DFT results

| Crystal | Case | Method | Remark | Result |
|---|---|---|---|---|
| amorphous InGaZnO4 (cooled at 3 K/ps) | O atom (bonded to 1 In, 1 Ga and 1 Zn; 3.20 Å from the defect) at interstitial H (charge -1; as a hydroxyl; nearest metals Ga at 2.3 Å, Ga at 2.5 Å, In at 2.7 Å, In at 2.9 Å and Ga at 2.9 Å) | r2SCAN meta-GGA | such values missed their lab check; a learned potential made the glass; it may ionize in a larger cell; metals trap two of the electrons, and in HSE06 such forms are almost never as stable as charge +1; includes a lasting rearrangement of the glass | quadrupole coupling C_Q of ¹⁷O 4.67 MHz; field-gradient asymmetry η 0.86 |
| amorphous phase of In-Ga-Zn-O with 1:3:6 cation stoichiometry | O atom (bonded to 1 In, 1 Ga and 1 Zn; 3.05 Å from the defect) at an O vacancy holding one H (charge +1; as H on metal; the missing O was bonded to 1 In and 2 Zn; nearest metals Zn at 1.9 Å, In at 2.1 Å, Zn at 2.4 Å, Zn at 3.0 Å and Zn at 3.0 Å) | r2SCAN meta-GGA | such values missed their lab check; a learned potential made the glass | quadrupole coupling C_Q of ¹⁷O 5.25 MHz; field-gradient asymmetry η 0.47 |
| amorphous phase of In-Ga-Zn-O with 4:1:1 cation stoichiometry | O atom (bonded to 1 In and 2 Ga; 3.46 Å from the defect) at an O vacancy (charge +2; the missing O was bonded to 3 In and 1 Zn; nearest metals In at 2.3 Å, In at 2.4 Å, In at 2.4 Å, Zn at 2.7 Å and Ga at 3.6 Å) | LAK on r2SCAN geometries | such values missed their lab check; a learned potential made the glass; includes a lasting rearrangement of the glass | quadrupole coupling C_Q of ¹⁷O 4.81 MHz |
| amorphous phase of In-Ga-Zn-O with 2:1:1 cation stoichiometry | O atom (bonded to 1 In and 2 Ga; 3.27 Å from the defect) at an O vacancy holding one H (charge +1; as H on metal; the missing O was bonded to 1 In and 2 Ga; nearest metals Ga at 1.8 Å, In at 2.0 Å, Ga at 2.7 Å, Zn at 3.2 Å and In at 3.3 Å) | LAK on r2SCAN geometries | such values missed their lab check; a learned potential made the glass; the sign means little, as η is near 1 | quadrupole coupling C_Q of ¹⁷O -4.78 MHz |
| amorphous phase of In-Ga-Zn-O with 1:1:4 cation stoichiometry | O atom (bonded to 1 Ga and 2 Zn at 1.81 to 2.03 Å), defect-free, quenched sample 1 | LAK on r2SCAN geometries | such values missed their lab check; a learned potential made the glass | quadrupole coupling C_Q of ¹⁷O 3.51 MHz |
| amorphous In-Ga-Zn oxide (In:Ga:Zn = 2:3:1) | O atom (bonded to 3 Ga; 3.01 Å from the defect) at an O vacancy (charge +2; the missing O was bonded to 1 In and 2 Ga; nearest metals In at 2.1 Å, Ga at 2.3 Å, Ga at 2.5 Å, Ga at 2.6 Å and Ga at 3.5 Å) | r2SCAN meta-GGA | such values missed their lab check; a learned potential made the glass | quadrupole coupling C_Q of ¹⁷O 4.88 MHz; field-gradient asymmetry η 0.28 |
| amorphous Ga-Zn mixed oxide with a molar Ga-to-Zn ratio of 1:5 | O atom (bonded to 3 Zn at 1.84 to 1.93 Å), defect-free, quenched sample 2 | r2SCAN meta-GGA | such values missed their lab check; a learned potential made the glass | quadrupole coupling C_Q of ¹⁷O 4.44 MHz; field-gradient asymmetry η 0.63 |
| amorphous phase of In-Ga-Zn-O with 5:1:3 cation stoichiometry | O atom (bonded to 1 In, 2 Ga and 1 Zn; 2.64 Å from the defect) at an O vacancy (charge 0; the missing O was bonded to 3 In and 1 Zn; nearest metals Zn at 1.6 Å, In at 2.0 Å, In at 2.2 Å, In at 2.4 Å and In at 3.6 Å) | HSE06 on r2SCAN geometries | such values missed their lab check; a learned potential made the glass; it may ionize in a larger cell | quadrupole coupling C_Q of ¹⁷O 3.12 MHz |
| amorphous In-Ga mixed oxide with a molar In-to-Ga ratio of 1:5 | O atom (bonded to 2 In and 1 Ga at 1.79 to 2.13 Å), defect-free, quenched sample 2 | r2SCAN with semicore states | such values missed their lab check; a learned potential made the glass | quadrupole coupling C_Q of ¹⁷O 4.91 MHz |
| amorphous In-Ga-Zn oxide (In:Ga:Zn = 10:1:1) | O atom (bonded to 4 In at 2.11 to 2.30 Å), defect-free, quenched sample 4 | LAK on r2SCAN geometries | such values missed their lab check; a learned potential made the glass | quadrupole coupling C_Q of ¹⁷O -2.06 MHz |
| amorphous In-Zn mixed oxide with a molar In-to-Zn ratio of 1:1 | O atom (bonded to 2 In and 1 Zn; 3.16 Å from the defect) at interstitial H (charge +1; as a hydroxyl; nearest metals Zn at 2.4 Å, In at 2.5 Å, Zn at 2.6 Å, In at 2.6 Å and In at 2.7 Å) | LAK on r2SCAN geometries | such values missed their lab check; a learned potential made the glass; the sign means little, as η is near 1 | quadrupole coupling C_Q of ¹⁷O -3.52 MHz |
| amorphous In-Zn mixed oxide with a molar In-to-Zn ratio of 1:3 | O atom (neighbours Zn at 1.94 Å (which has 4 O), Zn at 2.05 Å (5 O), In at 2.09 Å (5 O), In at 2.24 Å (5 O); 2.53 Å from the defect) at interstitial H (charge -1; as H on metal; nearest metals Zn at 1.6 Å, Zn at 1.8 Å, In at 2.2 Å, Zn at 2.6 Å and Zn at 3.4 Å) | LAK on r2SCAN geometries | such values missed their lab check; a learned potential made the glass; usually not the lowest form at this charge; includes a lasting rearrangement of the glass | quadrupole coupling C_Q of ¹⁷O -2.19 MHz; field-gradient asymmetry η 0.33 |
| amorphous phase of In-Ga-Zn-O with 3:1:2 cation stoichiometry | O atom (bonded to 1 In, 1 Ga and 2 Zn; 2.76 Å from the defect) at an O vacancy holding one H (charge +1; as H on metal; the missing O was bonded to 2 In and 2 Zn; nearest metals Zn at 1.8 Å, In at 2.1 Å, In at 2.5 Å, Zn at 2.6 Å and In at 3.1 Å) | LAK on r2SCAN geometries | such values missed their lab check; a learned potential made the glass | quadrupole coupling C_Q of ¹⁷O -2.65 MHz |
| amorphous phase of In-Ga-Zn-O with 1:3:2 cation stoichiometry | O atom (bonded to 2 Ga and 1 Zn at 1.83 to 2.03 Å) (the higher in coupling of 2 such), defect-free, quenched sample 1 | r2SCAN with semicore states | such values missed their lab check; a learned potential made the glass | quadrupole coupling C_Q of ¹⁷O 5.31 MHz |
| amorphous phase of In-Ga-Zn-O with 2:1:3 cation stoichiometry | O atom (bonded to 1 In and 3 Zn; 3.27 Å from the defect) at an O vacancy holding one H (charge -1; as H on metal; the missing O was bonded to 1 In and 2 Zn; nearest metals Zn at 1.9 Å, Zn at 2.2 Å, In at 2.4 Å, In at 2.8 Å and Zn at 3.1 Å) | r2SCAN meta-GGA | such values missed their lab check; a learned potential made the glass; it may ionize in a larger cell; metals trap two of the electrons, and in HSE06 such forms are almost never as stable as charge +1 | quadrupole coupling C_Q of ¹⁷O -1.58 MHz; field-gradient asymmetry η 0.42 |
| amorphous In-Ga mixed oxide with a molar In-to-Ga ratio of 1:1 | O atom (bonded to 3 In; 3.51 Å from the defect) at an O vacancy (charge 0; the missing O was bonded to 3 In; nearest metals In at 1.7 Å, In at 1.9 Å, In at 2.6 Å, Ga at 3.4 Å and Ga at 3.5 Å) | LAK on r2SCAN geometries | such values missed their lab check; a learned potential made the glass | quadrupole coupling C_Q of ¹⁷O 3.93 MHz |
| amorphous phase of In-Ga-Zn-O with 2:1:2 cation stoichiometry | O atom (bonded to 1 In and 3 Zn; 3.28 Å from the defect) at interstitial H (charge -1; as a hydroxyl; nearest metals Zn at 2.4 Å, Ga at 2.5 Å, Ga at 2.6 Å, In at 2.8 Å and Ga at 2.8 Å) | HSE06 on r2SCAN geometries | such values missed their lab check; a learned potential made the glass; the structure isn't a minimum in HSE06; it may ionize in a larger cell; metals trap two of the electrons, and in HSE06 such forms are almost never as stable as charge +1; includes a lasting rearrangement of the glass | quadrupole coupling C_Q of ¹⁷O -2.42 MHz |
| amorphous In-Zn mixed oxide with a molar In-to-Zn ratio of 1:5 | O atom (bonded to 4 Zn; 3.05 Å from the defect) at interstitial H (charge -1; as H on metal; nearest metals Zn at 1.6 Å, Zn at 1.7 Å, Zn at 2.4 Å, Zn at 2.6 Å and Zn at 3.1 Å) | r2SCAN meta-GGA | such values missed their lab check; a learned potential made the glass; usually not the lowest form at this charge; the sign means little, as η is near 1 | quadrupole coupling C_Q of ¹⁷O 2.07 MHz; field-gradient asymmetry η 0.97 |
| amorphous phase of In-Ga-Zn-O with 4:2:3 cation stoichiometry | O atom (bonded to 2 In, 1 Ga and 1 Zn at 1.88 to 2.31 Å), defect-free, quenched sample 3 | LAK on r2SCAN geometries | such values missed their lab check; a learned potential made the glass | quadrupole coupling C_Q of ¹⁷O 2.46 MHz |
| amorphous In-Ga mixed oxide with a molar In-to-Ga ratio of 1:2 | O atom (bonded to 1 In and 2 Ga at 1.82 to 2.12 Å), defect-free, quenched sample 2 | r2SCAN with semicore states | such values missed their lab check; a learned potential made the glass | quadrupole coupling C_Q of ¹⁷O 5.10 MHz |
| amorphous phase of In-Ga-Zn-O with 3:1:1 cation stoichiometry | O atom (bonded to 2 In and 2 Ga at 1.83 to 2.38 Å), defect-free, quenched sample 1 | r2SCAN with semicore states | such values missed their lab check; a learned potential made the glass | quadrupole coupling C_Q of ¹⁷O 2.04 MHz |
| amorphous Ga-Zn mixed oxide with a molar Ga-to-Zn ratio of 5:1 | O atom (bonded to 2 Ga and 2 Zn; 3.51 Å from the defect) at an O vacancy (charge +2; the missing O was bonded to 3 Ga; nearest metals Ga at 2.3 Å, Ga at 2.3 Å, Ga at 2.6 Å, Ga at 2.8 Å and Ga at 3.5 Å) | r2SCAN meta-GGA | such values missed their lab check; a learned potential made the glass | quadrupole coupling C_Q of ¹⁷O 3.70 MHz; field-gradient asymmetry η 0.40 |
| amorphous phase of In-Ga-Zn-O with 1:1:2 cation stoichiometry | O atom (bonded to 1 In and 3 Zn; to 1 In and 2 Zn without the defect; 3.19 Å from the defect) at interstitial H (charge -1; as a hydroxyl; nearest metals Zn at 2.3 Å, Zn at 2.5 Å, Zn at 2.6 Å, In at 2.9 Å and Zn at 2.9 Å) | LAK on r2SCAN geometries | such values missed their lab check; a learned potential made the glass; it may ionize in a larger cell; metals trap two of the electrons, and in HSE06 such forms are almost never as stable as charge +1; includes a lasting rearrangement of the glass | quadrupole coupling C_Q of ¹⁷O -3.18 MHz |
| amorphous Ga2O3 (a-Ga2O3) | O atom (bonded to 3 Ga; 3.86 Å from the defect) at interstitial H (charge +1; as a hydroxyl; nearest metals Ga at 2.4 Å, Ga at 2.5 Å, Ga at 2.6 Å, Ga at 2.7 Å and Ga at 3.2 Å) | LAK on r2SCAN geometries | such values missed their lab check; a learned potential made the glass | quadrupole coupling C_Q of ¹⁷O 4.24 MHz |